crystal & system & functional & remark & mean W-N bond length at the interface with the substrate, added-atom bonds only [Å] \\
\hline
bcc-W(100) + 1 N adatom/cell & 161 Å² surface cell & r2SCAN & the bare face reconstructs in this cell & 2.19 \\